Calculated properties

## the gas-phase ligand exchange Ti(N(CH3)2)3Cp + AlH3 → TiH(N(CH3)2)2Cp + AlH2(N(CH3)2)
ωB97M-V//ωB97X-D3(BJ) results
remark: not checked against measurements; the saddle lies below the separated products; part of the path wasn't followed, so the barrier may be higher
transition-state enthalpy at 298 K (relative to the separated reactants, singlet path): -98.9 kJ/mol

## the reaction SiH2* → SiH* + H* on Mo(321)
RPBE//rev-vdW-DF2 results
remark: not checked against measurements
reaction energy (each species adsorbed separately): -0.49 eV